Computed values

When Mn$_2$AlP (P2$_1$, #4) is calculated with DFT (PBE), the E$_f$ is -0.42 eV/atom. We ran DFT (PBEsol) on hafnium silicate (HfSiO$_4$) (I$\bar{4}$m2, #119) and found that its ε$_s$ is 15.8. Experiment gives HfSiO4 (amorphous) a static permittivity of 11.